Computed values

compound & symmetry & system & functional & remark & result \\
\hline
RhSi & Pnma, orthorhombic & interstitial Cl (Cl_i) diffusion, at rest Cl takes a site of Si and pushes that atom out, in the fastest direction, along [010] & r²SCAN + harmonic transition-state theory & not checked against measurements; the small cell strains the saddle, raising its energy; the barrier for three-dimensional diffusion is at rougher settings; one hop wasn't confirmed by a DFT saddle, so a barrier may be higher; most of the impurity would be trapped at vacancies, so a measured diffusivity would be lower & log10 diffusivity (m²/s, T = 100 °C) -22.8; log10 diffusivity (m²/s, T = 400 °C) -15.6; log10 diffusivity (m²/s, T = 800 °C) -12.2; diffusion activation energy Q (from the slope of the Arrhenius plot at 400 °C) 1.20 eV; log₁₀[D₀/(m² s⁻¹)] at 400 °C -6.6 \\
amorphous indium-gallium oxide (1:5 In:Ga) & - & O atom (neighbours Ga at 1.85 Å (which has 4 O), Ga at 1.95 Å (5 O), In at 2.13 Å (3 O); 2.87 Å from the defect) at an O vacancy (charge +1; the missing O was bonded to 1 In and 2 Ga; nearest metals In at 2.1 Å, Ga at 2.2 Å, Ga at 2.4 Å, Ga at 2.8 Å and Ga at 2.8 Å) & r²SCAN & not checked against measurements; a learned potential made the glass; this form is never the stable one in HSE06 & contact hyperfine parameter for O-17 -116 MHz; principal ¹⁷O HFCC (smallest in magnitude) -102 MHz; ¹⁷O hyperfine principal value (intermediate in magnitude) -103 MHz; oxygen-17 principal hyperfine parameter A of largest magnitude -142 MHz \\
hydroxylated wurtzite ZnO(0001), with 5.6 bridging OH per nm² & - & Cl atom (bonded to 2 Zn of the surface) of reacted TaCl5 (split into Cl4Ta (on O and Zn) and Cl (on Zn)), coverage 0.92 per nm² & PBEsol ΔSCF on r²SCAN+rVV10 geometries & not checked against measurements; the slab has an unscreened polarization field; other products may be lower & ΔBE Cl 2p3/2 vs. gaseous TaCl5 reference averaged over 5 Cl atoms bonded to Ta -4.41 eV \\
elementary step Ir(hfac)(CO)2* → Ir(CF3C(O)CC(CF3)O)(CO)2* + H* on B-precovered Ir(111) (23.0 B/nm²) & - & 1.61 nm² cell, hfac: hexafluoroacetylacetonate & rev-vdW-DF2 & this method missed its lab check on clean surfaces' barriers; the surface itself rearranges; the layer rearranges into a higher form than its reference, and a lower one may exist; the layer has a lower arrangement that the search missed; the search may have missed a lower arrangement of the layer & activation energy (Ea) relative to the adsorbed reactant state 2.02 eV \\
amorphous Ga-Zn oxide (Ga:Zn = 2:1) & - & 17 non-hydroxyl O atoms (those within 4 Å of the defect) at an O vacancy holding two H (charge +2; as one H on metal and a hydroxyl; the missing O was bonded to 2 Ga and 2 Zn; nearest metals Ga at 1.9 Å, Zn at 1.9 Å, Ga at 2.4 Å, Zn at 2.5 Å and Zn at 3.3 Å) & r²SCAN & not checked against measurements; a learned potential made the glass; without the cell's charged background, about 0.2 eV higher per unit of positive charge & mean O 1s ΔBE (initial state, same atoms, defective minus defect-free) 0.12 eV \\
V2AlC & P63/mmc, hexagonal & vacancy-assisted Ir migration, on Al's site, paired with a vacancy of Al & RPBE on r²SCAN geometries & the same calculation in r2SCAN missed its lab check; diffusion in real samples may be far faster & Q with thermal equilibrium vacancies (relative to bulk Al) 3.75 eV \\
bixbyite Sc2O3 & - & nearest-neighbor V_O–Zr_Sc pair, charge -1, on the Sc site with 6 O at 2.08 to 2.16 Å & r²SCAN & the vacancy's electrons may be shared out unevenly & atoms-in-molecules (AIM) charge of one oxygen atom 2.2 Å from the defect's center -1.40 e; atoms-in-molecules (AIM) charge of one oxygen atom 2.3 Å from the defect's center -1.41 e; atoms-in-molecules (AIM) charge of one scandium atom 2.6 Å from the defect's center 1.89 e; atoms-in-molecules (AIM) charge of one oxygen atom 2.6 Å from the defect's center -1.39 e; atoms-in-molecules (AIM) charge of one scandium atom 2.7 Å from the defect's center 1.78 e; atoms-in-molecules (AIM) charge of one oxygen atom 2.8 Å from the defect's center -1.38 e \\
HfF4 (-111) surface & - & reaction Hf(NMe2)2* + F* + HNMe2(g) → Hf(NMe2)3* + HF(g) at a top Hf atom (originally bonded to 6 F), 1.78 nm² cell & RPBE//r²SCAN+rVV10 & not checked against measurements; a state may be metastable & reaction energy of ligand uptake 2.08 eV \\
amorphous In-Zn oxide (In:Zn = 2:1) & - & O atom (bonded to 1 In and 3 Zn; 2.92 Å from the defect) at an O vacancy holding two H (charge +2; as one H on metal and a hydroxyl; the missing O was bonded to 2 In and 2 Zn; nearest metals Zn at 2.2 Å, In at 2.2 Å, Zn at 2.3 Å, In at 2.6 Å and In at 2.9 Å) & r²SCAN & such values missed their lab check; a learned potential made the glass; includes a lasting rearrangement of the glass & ¹⁷O quadrupole coupling constant (C_Q) 3.90 MHz; asymmetry ηQ of the quadrupole coupling tensor 0.30 \\
monoclinic (P21/c) HfO2 with Y on 12.5% of the cation sites, Ge on 6.25% of the cation sites and compensating vacancies on 3.12% of the O sites & - & stress-free, one quasi-random Hf26Y4Ge2O62 cell & r²SCAN+rVV10 & - & density 9.187 g/cm^3; effective frequency of the polar lattice vibrations 338 cm-1 \\
a bilayer of ZrSSe (S-Zr-Se from the bottom) on ZrSSe (Se-Zr-S from the bottom) in AcB CaB stacking & - & sites lettered from the bottom, anions in capitals & HSE06-D3(BJ) on r²SCAN+rVV10 geometries & not checked against measurements & dipole potential step (upper vacuum relative to lower vacuum) 0.4 mV \\
pristine bixbyite-type Y2O3(111) & - & surface Y atom (bonded to 5 O, and to Cl of the adsorbate; 0.9 Å below the adsorbate-free surface's top heavy atom; one of 3 alike) beside reacted SiMe3Cl (split into C3H9Si (on O and Y) and Cl (on Y)), coverage 0.52 per nm² & r²SCAN on r²SCAN+rVV10 geometries & other products may be lower & ground-state Bader charge of Y 2.21 e; q_Bader(Y) with the core hole (hole charge included) 2.52 e; initial-state ΔBE(Y 3d5/2) range across like atoms (max − min) 0.30 eV \\
bixbyite-structure In2O3(111) surface hydroxylated with 3.4 bridge-bonded OH per nm² & - & reaction O-H* + SnMe(NMe2)3 → O-SnMe(NMe2)2* + HNMe2 (first ligand exchange), 1.78 nm² cell & r²SCAN+rVV10 & the saddle may be that of another motion & ZPE correction to the activation barrier, measured from an intermediate 0.00 eV; zero-point energy correction to the transition-state energy relative to the separated reactants 0.03 eV \\
Hf/GaN(10-10) (single adatom, bare surface) & - & - & r²SCAN+rVV10 & this method missed its lab check on barriers; a lower site may have been missed; the adatom is metastable, as it's lower once it enters or rearranges the surface; it may sink or react before it hops; assumes that the spin changes freely along the path & adatom migration barrier for hopping in the most favourable direction 1.451 eV \\
(-111) face of monoclinic-phase HfO2 hydroxylated to 2.3 terminal and 2.3 bridging OH nm⁻² with 2.3 coadsorbed H2O nm⁻² & - & S atom (in SH; bonded to H, and to Hf of the surface; accepting 2 H bonds from O) of reacted H2S (split into SH (on Hf) and H (on O)), coverage 0.76 per nm² & PBEsol ΔSCF on r²SCAN+rVV10 geometries & its lab check passed, but had no case like this; other products may be lower & BE(S 2p3/2) relative to E_vac of the surface prior to adsorption (single-line experimental calibration) 166.40 eV \\
zinc-blende InP & F-43m & N on P's site next to P on In's site, charge 0, atom: N with 3 In at 2.12 Å, part of the defect & r²SCAN ΔSCF & such values missed their lab check; one k-point can split like atoms by about 0.3 eV & N 1s XPS chemical shift vs. N on the P site (q = 0) -1.30 eV; initial-state N 1s binding-energy shift with respect to the N_P defect with charge 0 -1.37 eV; N 1s XPS shift due to final-state effects (referenced to nitrogen substituting for phosphorus in the 0 charge state) 0.07 eV \\